First-principles data

We ran r2SCAN + spin-orbit coupling on Tl3La2YS6 in C2/m and found that its valence-band spin-splitting energy is 0.00 meV, its valence-band linear Rashba/Dresselhaus spin-splitting coefficient is 0.00 eV Å, its CB spin splitting is 0.00 meV and its conduction-band spin-splitting constant α is 0.00 eV Å. We ran r2SCAN on tetragonal In2PuO6 in P4_2/mnm, tetragonal and found that its average electron effective mass is 5.00 m0. When monoclinic C12H16Cl3N8Ru in C2/c, monoclinic is calculated with r2SCAN+rVV10, the volume per atom is 10.6 A^3/atom. We ran r2SCAN on monoclinic Hf2ON2 in P2_1/m, monoclinic and found that its K0 is 183 GPa. When Ni9Ga2S2 in I-4m2 is calculated with r2SCAN, the average QTAIM atomic volume of Ni is 11.1 Å^3, the average QTAIM atomic volume of Ga is 11.1 Å^3 and the average QTAIM atomic volume of S is 16.7 Å^3. We ran r2SCAN on monoclinic ZrTi2Ni3PdAs4 in Pm, monoclinic and found that its average QTAIM atomic volume of Zr is 13.4 Å^3, its average QTAIM atomic volume of Ti is 10.3 Å^3, its average QTAIM atomic volume of Ni is 12.9 Å^3, its average QTAIM atomic volume of Pd is 17.8 Å^3 and its average QTAIM atomic volume of As is 20.2 Å^3. When monoclinic Mg8Ga2Si in C2/m, monoclinic is calculated with r2SCAN, the average QTAIM atomic volume of Mg is 9.0 Å^3, the average QTAIM atomic volume of Ga is 50.8 Å^3 and the average QTAIM atomic volume of Si is 49.3 Å^3. When monoclinic C8H2Cu2N12O in C2/c, monoclinic is calculated with r2SCAN+rVV10, the effective density of states for holes at T = 300 K is 3.1e+20 per cm³, the splitting between the top valence band and the next same-spin band is 0.39 eV and the energy separation between the spin-up and spin-down valence-band maxima is 0.41 eV. We ran r2SCAN+rVV10 on La4IrTeSe2 in P2/m (remark: metallic, and in good metals electrons carry most of the heat) and found that its K/G is 2.01, its speed of sound (longitudinal) is 3.88 km s⁻¹, its transverse speed of sound is 2.12 km s⁻¹, its average speed of sound is 2.37 km s⁻¹, its θ_Debye is 228 K and its minimum phonon thermal conductivity is 0.47 W/m-K. When monoclinic NaTlUS3 in P2_1/m, monoclinic is calculated with r2SCAN+rVV10, the volume per atom is 25.1 A^3/atom. We ran r2SCAN on V3Rh2Pt3 in Immm and found that its average V Bader charge is 1.24 e, its average Rh Bader charge is -0.39 e and its average Pt Bader charge is -0.98 e. We ran r2SCAN+rVV10 on trigonal KNaPdCl6 in P312, trigonal and found that its electron occupation of the 3p subshell per potassium atom is 6.0, its centroid of the occupied K 3p PDOS (E_VBM = 0) is -11.31 eV, its electron occupation of the 4d subshell per palladium atom is 8.2, its centroid of the occupied Pd 4d PDOS (E_VBM = 0) is -3.41 eV, its electron occupation of the 3p subshell per chlorine atom is 5.4 and its centroid of the occupied Cl 3p PDOS (E_VBM = 0) is -1.29 eV.